First-principles data

Sc2YN3 [I4/mmm, #139] by TPSS -> density of states within about 0.2 eV of the Fermi energy 0.019 states/eV per atom
AgZnN [F-43m] by GGA-PBEsol -> density of states within about 0.2 eV of the Fermi energy 0.226 states/eV per atom, mean Fermi velocity ⟨vF⟩ 3.009 10⁵ m/s
CuY [Pm-3m, #221] by AM05 -> density of states within about 0.2 eV of the Fermi energy 0.587 states/eV per atom, mean Fermi velocity ⟨vF⟩ 5.761 10⁵ m/s, ħω_p (directional average) 5.174 eV, (ρλ)_avg over directions 11.26 10⁻¹⁶ Ω m²
Ta [Im-3m], -1.5% biaxial strain in the (001) plane by optB88-vdW -> density of states within about 0.2 eV of the Fermi energy 1.353 states/eV per atom, mean Fermi velocity ⟨vF⟩ 5.917 10⁵ m/s, strain energy 5.749 meV/atom, average in-plane normal stress (+ tensile, − compressive) -3.623 GPa
hcp Hf [P63/mmc], +3% shear strain between [0001] and [11-20] by r²SCAN -> density of states within about 0.2 eV of the Fermi energy 0.682 states/eV per atom, ħω_p (directional average) 4.248 eV, (ρλ)_avg over directions 14.08 10⁻¹⁶ Ω m², strain energy 3.730 meV/atom, tangential stress 1.806 GPa
delta-Al3Ni2, ε_[0001] = +1%, uniaxial by WC -> density of states within about 0.2 eV of the Fermi energy 0.258 states/eV per atom
C15 HfW2 [Fd-3m], +1% uniaxial strain along [111], other dimensions held by GGA-PBEsol -> density of states within about 0.2 eV of the Fermi energy 0.434 states/eV per atom, ħω_p (directional average) 4.671 eV, free-carrier plasma energy in the ab plane 4.686 eV, Drude plasma energy ħω_p along the c axis 4.641 eV, (ρλ)_avg over directions 14.89 10⁻¹⁶ Ω m², ρλ perpendicular to the c-axis 14.81 10⁻¹⁶ Ω m²
Heusler HfNi2Al [Fm-3m] by WC -> density of states within about 0.2 eV of the Fermi energy 0.712 states/eV per atom, mean Fermi velocity ⟨vF⟩ 3.940 10⁵ m/s
WNbCSi [P3m1] by WC -> density of states within about 0.2 eV of the Fermi energy 0.669 states/eV per atom, mean Fermi velocity ⟨vF⟩ 2.931 10⁵ m/s
Nb4Al2CN [P-3m1] by RPBE -> density of states within about 0.2 eV of the Fermi energy 0.420 states/eV per atom
CrB-type calcium monosilicide [Cmcm, #63], at a pressure of 2 GPa by GGA-PBE -> density of states within about 0.2 eV of the Fermi energy 0.450 states/eV per atom
CaCu5 [P6/mmm, #191], in the unit cell of YCu5 by GGA-PBEsol -> density of states within about 0.2 eV of the Fermi energy 0.430 states/eV per atom
epsilon-titanium hydride, at a pressure of 9 GPa by AM05 -> density of states within about 0.2 eV of the Fermi energy 0.308 states/eV per atom
B1 zirconium nitride, ε_[110] = +0.5%, uniaxial by vdW-DF2 -> density of states within about 0.2 eV of the Fermi energy 0.374 states/eV per atom, mean Fermi velocity ⟨vF⟩ 9.304 10⁵ m/s, strain energy 0.272 meV/atom, σ_uniaxial (tensile > 0) 1.317 GPa
yttrium disilicide [I4/mmm, #139] by r²SCAN -> density of states within about 0.2 eV of the Fermi energy 0.317 states/eV per atom, mean Fermi velocity ⟨vF⟩ 8.415 10⁵ m/s, ħω_p (directional average) 5.507 eV, free-carrier plasma energy in the ab plane 5.406 eV, Drude plasma energy ħω_p along the c axis 5.702 eV, (ρλ)_avg over directions 15.38 10⁻¹⁶ Ω m²
AlNi [R-3m] by GGA-PBEsol -> density of states within about 0.2 eV of the Fermi energy 0.393 states/eV per atom, mean Fermi velocity ⟨vF⟩ 6.399 10⁵ m/s, ħω_p (directional average) 6.356 eV, free-carrier plasma energy in the ab plane 5.438 eV, Drude plasma energy ħω_p along the c axis 7.876 eV, (ρλ)_avg over directions 9.127 10⁻¹⁶ Ω m²
LaIn3 [Pm-3m, #221] by GGA-PBE -> density of states within about 0.2 eV of the Fermi energy 0.505 states/eV per atom
Pt2Si [I4/mmm] by revPBE -> density of states within about 0.2 eV of the Fermi energy 0.248 states/eV per atom, mean Fermi velocity ⟨vF⟩ 10.62 10⁵ m/s
B20 PtAl [P2_13, #198], at a pressure of 2.5 GPa by LDA -> density of states within about 0.2 eV of the Fermi energy 0.203 states/eV per atom
TaIrCo2 [P4/mmm] by GGA-PBE -> density of states within about 0.2 eV of the Fermi energy 0.763 states/eV per atom, mean Fermi velocity ⟨vF⟩ 3.215 10⁵ m/s
In2GaP3 [P-3m1, #164] by SCAN -> density of states within about 0.2 eV of the Fermi energy 0.470 states/eV per atom
RhPtIr2 [P4/mmm, #123] by r²SCAN -> density of states within about 0.2 eV of the Fermi energy 1.065 states/eV per atom, mean Fermi velocity ⟨vF⟩ 4.854 10⁵ m/s
NbW3 [Pm-3m, #221] by GGA-PBEsol -> density of states within about 0.2 eV of the Fermi energy 1.422 states/eV per atom, mean Fermi velocity ⟨vF⟩ 3.515 10⁵ m/s, ħω_p (directional average) 7.740 eV, (ρλ)_avg over directions 4.595 10⁻¹⁶ Ω m²
A15 niobium-tin, +1.5% isotropic strain within the (001) plane by SCAN -> density of states within about 0.2 eV of the Fermi energy 1.192 states/eV per atom
silver, at a pressure of 1.5 GPa by SCC-DFTB (tight binding) -> density of states within about 0.2 eV of the Fermi energy 0.334 states/eV per atom, mean Fermi velocity ⟨vF⟩ 11.72 10⁵ m/s
CaNi2P2 [I4/mmm], on the lattice of YNi2P2 by LDA -> density of states within about 0.2 eV of the Fermi energy 0.428 states/eV per atom
Ta2WN3 [P-62m, #189] by GGA-PBEsol -> density of states within about 0.2 eV of the Fermi energy 0.486 states/eV per atom, modulus of rigidity (Hill average) 144.7 GPa, polycrystalline Young's modulus (Hill) 380.0 GPa, elastic constant C11 494.1 GPa, elastic constant C12 277.6 GPa, elastic constant C13 214.7 GPa
Pt2In3 [P-3m1, #164] by GGA-PBE -> density of states within about 0.2 eV of the Fermi energy 0.224 states/eV per atom
WMoSi [R3m, #160] by PW91 -> density of states within about 0.2 eV of the Fermi energy 1.071 states/eV per atom, mean Fermi velocity ⟨vF⟩ 3.532 10⁵ m/s
NbWCo6 [P-6m2] by GGA-PBE -> density of states within about 0.2 eV of the Fermi energy 1.033 states/eV per atom
Ti2CS [P6_3/mmc, #194], +2% isotropic strain within the (0001) plane by r²SCAN -> density of states within about 0.2 eV of the Fermi energy 0.284 states/eV per atom, strain energy 12.02 meV/atom, average in-plane normal stress (+ tensile, − compressive) 7.458 GPa
gray tin (tin), biaxially strained by -3% in the (001) plane, cell otherwise fixed by r²SCAN -> density of states within about 0.2 eV of the Fermi energy 0.017 states/eV per atom, strain energy 21.13 meV/atom, average in-plane normal stress (+ tensile, − compressive) -3.416 GPa